We ran GGA-PBEsol on alpha-Co (space group P6_3/mmc) (-1.6% [1-100] uniaxial strain) and found that its average transverse strain is 0.484 %. When trigonal AlGa4InN6 (space group P3) (-0.5% [0001] uniaxial strain) is calculated with r²SCAN, the average transverse strain is 0.106 %. When rhombohedral OsCsF6 (space group R-3m) (+0.5% [1-100] uniaxial strain) is calculated with HSE, the average transverse strain is -0.088 %. When Ru5Pt4 (space group I4/mmm) (+3% uniaxial strain along [110]) is calculated with r²SCAN, the average transverse strain is -0.824 %. We ran r2SCAN+D3(BJ) on orthorhombic HfTe5 (space group Cmcm) (-1.5% [001] uniaxial strain) and found that its average transverse strain is 0.266 %. When MnAl (space group P4/mmm) (+1.5% uniaxial strain along [110]) is calculated with GGA-PBEsol, the average transverse strain is -0.567 %. We ran GGA-PBEsol on InGa4N2As3 (space group R3m) (+1.2% uniaxial strain along [11-20]) and found that its average transverse strain is -0.337 %. When 1T-ZrTe2 (-1% [11-20] uniaxial strain) is calculated with r2SCAN+D3(BJ), the average transverse strain is 0.200 %.